Calculated properties

## Rh2Zr2O7 [Fd-3m]
r2SCAN with spin–orbit coupling results
energy separation of the spin-split valence bands: 0.00 meV
valence-band linear Rashba/Dresselhaus spin-splitting coefficient: 0.00 eV Å
SOC-induced conduction-band spin splitting: 0.00 meV
CB spin-splitting coefficient α: 0.00 eV Å